r²SCAN predicts that Ru-site Sn at the [1-10] symmetric tilt Σ3 (112) grain boundary in CsCl-type RuAl (replacing the most tightly squeezed ruthenium atom, one solute atom for every 0.87 nm²) (remark: not checked against measurements; the host has moments that may be an artifact) has an impurity segregation energy with respect to a substitutional lattice site in bulk RuAl (negative if bound) of 0.53 eV.